First-principles data

Formula  System  Method  Remark  Largest free energy barrier at 25 °C measured from the reactants or any preceding minimum [kJ mol⁻¹]  lg(k/s⁻¹) per bond from Eyring theory at 25 °C and c(etchant) = 1 mol/L
the aqueous cleavage of the Sc-O bond of Sc(OH)F(H2O)-OSc(OH)2(H2O) (a cluster model of Sc2O3) by acid hydrolysis with H3O⁺  3 further explicit waters, etchant at 1 mol/L, hydrolysis  PBE0-D3(BJ)/SMD//B3LYP-D4  this method missed its lab check; the metal has fewer neighbors than in many solids, so may react far more easily than its film; the metal may hold too few waters; ωB97M-V's barriers on metals are below measured ones; forms with a further bridge, which can be much lower, were left out  38.5  6.0
the aqueous cleavage of the Ta-O bond of TaO(OH)2-OTaO(OH)2 (a cluster model of Ta2O5) by acid hydrolysis with H3O⁺  4 further explicit waters, etchant at 1 mol/L, hydrolysis  ωB97M-V/SMD//B3LYP-D4  this method missed its lab check; the metal has fewer neighbors than in many solids, so may react far more easily than its film; the metal may hold too few waters; ωB97M-V's barriers on metals are below measured ones; forms with a further bridge, which can be much lower, were left out  64.5  1.5